Si3N4(0001) (β phase, NH2: 6.0 nm⁻², NH: 6.0 nm⁻²), C atom (in C5H13O2Si; bonded to 3 H and C) of the adsorbed product of the step N-H* + Si(nPr)(OMe)3 → N-Si(nPr)(OMe)2* + MeOH, coverage 0.67 per nm²
functional: HSE06 ΔSCF on r2SCAN+rVV10 geometries
remark: its lab check passed, but had no case like this; the product may have lower forms
core-level C 1s binding energy (from the vacuum level of the adsorbate-free surface, calibrated to one measured line): 289.41 eV

otherwise clean Si(001)-2×1, reaction PH2* → PH* + H* (decomposition of an adsorbed fragment; the group's H moves to a surface Si atom that is three or more bonds from its site, and its P atom bonds to a surface Si atom that is bonded to its site) at neighbouring atoms of two dimers in one row (Si-PH2 and Si-H), 2.36 nm² cell
functional: RPBE//r2SCAN+rVV10
remark: not checked against measurements; a state with two lone dangling bonds may have a lower, spin-polarized form; the reference surface isn't in its lowest form
reaction energy: -1.09 eV

(Ca, Ta)-codoped w-GaN with Ca on 4.17% and Ta on 2.08% of cation sites, stress-free, one quasi-random Ga45Ca2TaN48 cell, single domain
functional: hybrid DFT (HSE06)
remark: not checked against measurements
piezoelectric constant e33: 0.84 C/m²
piezoelectric constant e31: -0.41 C/m²
piezoelectric constant e15: -0.29 C/m²
piezoelectric constant e31,f of a clamped film: -0.65 C/m²

bare NiSi(010), in the setting Pnma, whose b is the shortest axis, reaction HfCl4 → HfCl3* + Cl* (with further changes of bonds), 1.13 nm² cell
functional: RPBE//r2SCAN+rVV10
remark: not checked against measurements; other bonds change too; the product is barely a minimum; the slab has a lower form
reaction energy (from the separated reactants to the adsorbed products): 0.10 eV

amorphous Al2O3 with 7.2×10¹⁴ OH/cm², reaction O-[C3H9Si]* + GaCl3 → O-GaCl2* + [C3H9Si]Cl at a full inhibitor layer of (dimethylamino)trimethylsilane (bound by SiMe3(NMe2) + H* → SiC3H9* + C2H7N; 2.7 per nm²), less one molecule per cell,, 1.11 nm² cell, gas at 10 Pa
functional: transition-state theory on HSE06-D3(BJ)//r2SCAN+rVV10
remark: not checked against measurements; one patch of a glass that a learned potential made; the slab has a lower form; with estimated vibrations
log10 of the rate constant of the reaction from the adsorbed state in s⁻¹ (250 °C): -7.3

HfO2 (No. 29), oxygen divacancy (VO–VO), in its lowest form at each charge
functional: hybrid DFT (HSE06)
remark: the pair may not be bound; not checked against measurements
slope of the formation energy with tensile biaxial strain in the (001) plane (charge +4, Fermi level at the valence band top): 36 meV/%
slope of the formation energy with tensile strain under uniaxial stress along [100] (charge +4, Fermi level at the valence band top): 14 meV/%

L12 In3Sc, r2SCAN structure
functional: PBEsol + Boltzmann transport with a constant mean free path
remark: the same calculation in r2SCAN missed its lab check
ordinary weak-field Hall coefficient at 295 K (negative if electron-like): -1.02 ×10⁻¹⁰ m³/C

Mo2N (No. 141), vacancy-mediated Ta diffusion, on Mo's site, paired with a vacancy of Mo, rich limits set by the pure elements or spontaneous vacancies, ignoring other compounds
functional: PBEsol on r2SCAN geometries
remark: the same calculation in r2SCAN missed its lab check; the host's order may not be its lowest; the perfect host can distort, which makes this less sure; a lower path may be missing; diffusion in real samples may be far faster
activation energy of diffusion with equilibrium vacancies (Mo-rich): 3.11 eV
activation energy of diffusion with equilibrium vacancies (N-rich): 2.81 eV

amorphous InGaZnO4 (cooled at 270 K/ps), Zn atom (neighbours O at 1.93, 1.94, 1.97 and 2.11 Å; nearest metal Ga at 3.08 Å; 2.49 Å from the defect) at interstitial H (charge +1; as a hydroxyl; nearest metals Zn at 2.5 Å, Zn at 2.5 Å, In at 2.7 Å, Ga at 3.0 Å and Ga at 3.0 Å)
functional: DFT (r2SCAN)
remark: such values missed their lab check; a learned potential made the glass
quadrupole coupling C_Q of ⁶⁷Zn: 19.4 MHz
field-gradient asymmetry η: 0.45

polar Pca2₁ HfO2 containing Lu on 18.8% of cation sites together with compensating O-site vacancies on 4.69% of O sites, stress-free, one quasi-random Hf26Lu6O61 cell, single domain, axis 1 the long one and 3 along the polarization as counted from fluorite
functional: hybrid DFT (HSE06)
remark: not checked against measurements; the polar phase is strongly distorted; a more distorted form of the stress-free polar phase is lower
elastic constant C44: 65 GPa
elastic constant C55: 57 GPa
elastic constant C66: 86 GPa

the gas-phase dissociative electron attachment e⁻ + IrCp(CO)(PF3) → IrCp(PF3)⁻ + CO
functional: ωB97M-V//ωB97X-D3(BJ)
remark: not checked against measurements
thermochemical threshold energy at 0 K: 1.15 eV

substitutional W–Se vacancy complex, with W at the Mo site, in freestanding monolayer 2H-MoSe2
functional: r2SCAN+rVV10
remark: a lower bound, as the guest's own compounds aren't counted; not checked against measurements
formation energy when neutral (Mo-rich, with W from bcc W): 2.25 eV
formation energy when neutral (Se-rich, with W from bcc W): 1.22 eV

m-ZrO2 (space group P21/c) with uncompensated oxygen vacancies at 3.12% of oxygen sites, clamped to the polar phase's (111) plane at 0% biaxial strain, in its own lowest orientation, Zr32O62 cell
functional: r2SCAN+rVV10
remark: the monoclinic phase is strongly distorted
mean Born effective charge of Zr: 5.25 e
mean Born effective charge of O: -2.71 e

dissociative (e,2e) ionization of gas-phase TiF(OH) to OH⁺ and neutral TiF
functional: ωB97M-V//ωB97X-D3(BJ)
remark: not checked against measurements
thermochemical threshold energy at 0 K: 18.17 eV

bare Ta(110), surface Ta atom (bonded to H and 10 Ta, and to O of the adsorbate; level with the adsorbate-free surface's top heavy atom) beside reacted MeOH (split into CH3O (on Ta) and H (on Ta)), coverage 0.81 per nm²
functional: r2SCAN ΔSCF on r2SCAN+rVV10 geometries
remark: other products may be lower
core-level Ta 4f7/2 binding energy (from the Fermi level, calibrated to one measured line): 22.23 eV
core-level Ta 4f7/2 binding-energy shift (relative to the substrate's own line): 0.67 eV
initial-state part of the Ta 4f7/2 shift (relative to the substrate's own line): 0.74 eV
final-state (screening) part of the Ta 4f7/2 shift (relative to the substrate's own line): -0.07 eV

W (Im-3m), Ni on W's site at the 1/2⟨111⟩ screw dislocation, Burgers vector 1/2⟨111⟩, line along ⟨111⟩, one defect per 8.2 Å of line
functional: RPBE on PBEsol geometries
remark: the same calculation in r2SCAN missed its lab check
binding energy to the dislocation (positive if they attract): 0.99 eV

bare Mo(110), reaction ZnEt* → Zn* + Et* (further dissociation; following ZnEt2 → ZnEt* + Et*; the grafted Zn is bonded to three Mo of the surface), 1.12 nm² cell
functional: transition-state theory on rev-vdW-DF2//r2SCAN+rVV10
remark: not checked against measurements
log10 of the rate constant of crossing the barrier in s⁻¹ (100 °C): 8.9
log10 of the rate constant of crossing the barrier in s⁻¹ (200 °C): 9.6
log10 of the rate constant of crossing the barrier in s⁻¹ (300 °C): 10.0
log10 of the rate constant of crossing the barrier in s⁻¹ (400 °C): 10.4

isolated Ti⁰–Ni⁰ atom pair, lowest electronic state found, the interaction energy over the bare nuclei's repulsion
functional: scalar-relativistic r2SCAN
remark: not checked against measurements
screening function (0.2 Å apart): 0.255
screening function (0.25 Å apart): 0.194
screening function (0.3 Å apart): 0.149
screening function (0.35 Å apart): 0.118
screening function (0.4 Å apart): 0.0952
screening function (0.45 Å apart): 0.0779

clean (001)-oriented C54 TiSi2 surface, N atom (bonded to 2 N, and to Si of the surface) of intact adsorbed benzotriazole, coverage 0.64 per nm²
functional: RPBE ΔSCF on r2SCAN+rVV10 geometries
remark: its lab check passed, but had no case like this; the thin slab distorts; the surface is metastable, as it has a lower form
core-level N 1s binding energy (from the Fermi level, calibrated to one measured line): 399.52 eV

amorphous gallium zinc oxide with an atomic Ga:Zn ratio of 1:2, O atom (neighbours Ga at 1.87 Å (which has 3 O), Zn at 1.94 Å (4 O), Zn at 1.95 Å (3 O); 2.6 Å from the defect) at an O vacancy holding one H (charge 0; as H on metal; the missing O was bonded to 2 Ga and 1 Zn; nearest metals Zn at 1.9 Å, Ga at 2.0 Å, Ga at 2.0 Å, Zn at 2.5 Å and Ga at 3.3 Å)
functional: HSE06 on r2SCAN geometries
remark: a learned potential made the glass; it may ionize in a larger cell; this form is never the stable one in HSE06
net s spin on the atom (in its PAW sphere): 0.005 electrons
net p spin on the atom (in its PAW sphere): 0.053 electrons

Mn single atom + 21.8° 5/7 tilt GB (N-N bonds) in free-standing h-BN monolayer
functional: r2SCAN+rVV10
remark: this method missed its lab check
binding energy (at its deepest site, against the free atom, positive if bound): 1.13 eV
energy relative to the free atom (at the transition state for passing through): 0.73 eV
energy relative to bulk Mn (at its deepest site): 2.32 eV
energy relative to bulk Mn (at the transition state for passing through): 4.18 eV
energy relative to an adatom on the pristine sheet (at its deepest site): -0.96 eV
energy relative to an adatom on the pristine sheet (at the transition state for passing through): 0.89 eV

Si32P4O74 model of phosphosilicate glass with one phosphorus atom per eight silicon atoms, reaction Si-O + HF → Si-F + H-O of one molecule with one Si-O bond, at one 1.62 Å bond picked as typical, with the attacked Si bonded to 4 O, and the leaving O to 2 Si at an angle of 148° to the bond
functional: r2SCAN on r2SCAN+rVV10 geometries
remark: not checked against measurements; the glass is a bond-switching model
energy of the molecule beside the bond before it reacts (relative to the free gas and the empty glass): -0.20 eV

B-Ta2O5, Mo atom occupying a Ta lattice site (MoTa)
functional: hybrid DFT (HSE06)
distance from the Mo atom to its nearest neighbour, O (charge -2): 1.99 Å
displacement of the Mo atom from the lattice site (charge -2): 0.12 Å
distance from the Mo atom to its nearest neighbour, O (charge -3): 2.01 Å
displacement of the Mo atom from the lattice site (charge -3): 0.28 Å

clean Ge(001) 2×1, reaction SiH3CH3(g) → SiH2CH3* + H* (dissociative adsorption; SiH2CH3 goes to the Ga atom and H to the Ge atom) at the two atoms of one dimer (bare Ge and bare Ga), 2.56 nm² cell
functional: r2SCAN+rVV10
remark: this method missed its lab check on barriers; one fragment hasn't reached its own site; other bonds change too
reverse barrier: 0.30 eV

the aqueous cleavage of the Ge-S bond of GeH2(OH)-SGeH3 (a cluster model of GeS2) by water, 3 further explicit waters, in pure water, associative path
functional: LC-ωPBE-D3(BJ)/SMD//B3LYP-D4
remark: this method missed its lab check; the change with temperature is unreliable; rough, as its top isn't a saddle
log10 of the Eyring rate per bond in s⁻¹ (80 °C, in pure water): -2.9
log10 of the Eyring rate per bond in s⁻¹ (160 °C, in pure water): -1.6

alpha-cristobalite SiO2 (101) surface, single silanol coverage 4.9 /nm², reaction O-Hf(OMe)3* + H2O + H2O → O-Hf(OH)(OMe)2* + MeOH + H2O (co-reactant's ligand exchange; following O-H* + Hf(OMe)4 → O-Hf(OMe)3* + MeOH; the grafted Hf is bonded to one O and one OH of the surface), 1.63 nm² cell
functional: ωB97M-V//r2SCAN+rVV10
remark: r2SCAN+rVV10 missed its lab check on barriers; a lower path may exist
activation barrier (from the adsorbed state): 0.65 eV
transition-state energy (relative to the separated reactants): -1.12 eV
reverse barrier (from the adsorbed products): 0.33 eV
overall barrier (largest rise from any state to a later one, desorption included): 1.80 eV

tetragonal P42/nmc ZrO2 with Pb substituting 3.12% of the cation sites and charge-compensating vacancies on 1.56% of the O sites, stress-free, one quasi-random Zr31PbO63 cell
functional: hybrid DFT (HSE06)
remark: not checked against measurements; the tetragonal cell is distorted, and is tetragonal only on average
mean optical permittivity: 4.73

Ru(0001) with a 0.25 ML p(2×2) O overlayer in hcp hollow sites, reaction SiH3(NiPr2) → SiH3* + NiPr2* (dissociative adsorption), 1.01 nm² cell
functional: rev-vdW-DF2//r2SCAN+rVV10
remark: r2SCAN+rVV10 missed its lab check on barriers; a barrierless path may exist; other bonds change too
reverse barrier: 0.11 eV

w-AlN with 12.5% O on the anion sublattice and 4.17% compensating vacancies on the cation sublattice, stress-free, Al46N42O6 cell
functional: DFT (r2SCAN)
remark: not checked against measurements
lattice constant a: 3.107 Å
lattice constant c: 4.960 Å

CO adsorbed on bare Si0.5Ge0.5(100), with buckled dimers (p(2×2)), coverage 0.82 per nm², intact
functional: RPBE-D3//r2SCAN+rVV10
remark: the same calculation in r2SCAN+rVV10 missed its lab check; one random arrangement of the alloy
adsorption energy (negative if bound): -0.90 eV

Ir (No. 225), suspended (100)-oriented film, 0.77 nm in thickness,, 4 atomic layers, with 6.7 O atoms/nm² adsorbed in an ordered layer on the top face, 300 K, current along [001]
functional: PBEsol on rescaled r2SCAN geometries
remark: not checked against measurements
ballistic conductance per width: 14.9 G₀/nm
ballistic conductance per cross-sectional area: 1.51 ×10¹⁵ S/m²
ratio to the bulk's ballistic conductance per area: 0.733
ratio to the bulk's conductivity (at the same constant relaxation time): 0.396
ratio to the clean film's ballistic conductance (along the same crystal direction): 0.673

4H-SiC, O-C pair (OC–CSi), in its lowest form at each charge
functional: hybrid DFT (HSE06)
remark: not checked against measurements
lowest principal value of the elastic dipole (positive if it expands the crystal) (charge +1, Fermi level at the valence band top): -23.1 eV
middle principal value of the elastic dipole (positive if it expands the crystal) (charge +1, Fermi level at the valence band top): -17.1 eV
highest principal value of the elastic dipole (positive if it expands the crystal) (charge +1, Fermi level at the valence band top): 5.4 eV